## hexagonal TaMoC2 (P-6m2), [0001]–[11-20] shear strain: +4.5%
r2SCAN results
average nearest-neighbor distance: 2.180 Å
shortest Ta nearest-neighbour distance: 2.217 Å
distance from Ta to its farthest first-shell neighbor: 2.330 Å

## monoclinic Cd2Zn4STe2Se3 (Cm), -3% biaxial strain in (001), no Poisson relaxation
HSE06 results
average nearest-neighbor distance: 2.450 Å
shortest S nearest-neighbour distance: 2.301 Å
distance from S to its farthest first-shell neighbor: 2.512 Å

## monoclinic Hf2TiIrO8 (C2/m), -4.5% biaxial strain in (001), no Poisson relaxation
r2SCAN results
average nearest-neighbor distance: 1.941 Å
shortest Ir nearest-neighbour distance: 1.931 Å
distance from Ir to its farthest first-shell neighbor: 2.001 Å

## orthorhombic WNi2 (Cmcm), +2% biaxial strain in (001), no Poisson relaxation
r2SCAN results
average nearest-neighbor distance: 2.541 Å
shortest W nearest-neighbour distance: 2.546 Å
distance from W to its farthest first-shell neighbor: 2.656 Å